Simulation summary

Within r2SCAN+rVV10, C<sub>10</sub>H<sub>7</sub>N<sub>3</sub> [No. 2] is found to have an effective mass of holes at 3° to the a-axis of 0.81 m0, a hole effective mass at 15° from [1−1−1] of 25 m0 and a hole effective mass at 6° from [01−1] of 39 m0.